First-principles data

[DFT-PBEsol] CoCu [R3̄m]: volume per atom = 10.9 Å³/atom